DFT results

| Crystal | Symmetry | Functional | Remark | Energy of mixing from AgGaTe2 and NaGaTe2 in the I-42d structure [meV/atom] |
|---|---|---|---|---|
| NaAgGa2Te4 | I-4 | MACE-MPA-0 (machine-learned potential) | doubtful: the cell and its end members may not have kept one structure | 19.82 |